Computed values

RPBE//r2SCAN+rVV10 gives the etch step (*Si)Ge(OH)3 + H(g) → *Si• + GeH(OH)3(g) (H• breaking the last Ge-Si back bond, from the Ge side) on Si(111), with one H on each top Si atom (1.15 nm² cell) (remark: not checked against measurements) a relative energy of the separated products (separated reactants = 0) of -1.19 eV, a reaction energy ΔE_r (free reactants to adsorbed products, desorption excluded) of -1.05 eV and an energy required to desorb the volatile reaction product of -0.14 eV.